DFT results

- rutile titanium dioxide, Fe-on-Ti substitution (Fe$_{\mathrm{Ti}}$), charge 0, spin 2, about D2h symmetry, nucleus: Ti with 6 O at 1.93 to 1.99 Å, 2.9 Å from the atom with the most spin, mean of 2 alike: DFT-HSE06 (remark: hardly checked against measurements for such a metal) A$_{iso}$(⁴⁷Ti) -1.92 MHz, axial component of the ⁴⁷Ti hyperfine tensor, (A∥ − a$_{iso}$)/2 -0.31 MHz